[r²SCAN] cubic VCa6SO7 [F-43m, No. 216]: near-E_F spin polarization = 100 %, maximum local spin moment = 0.938 μB
[LDA] CuVAl [I4mm] (remark: doubtful: it includes the strain energy of another functional's geometry): E_form = -0.14 eV per atom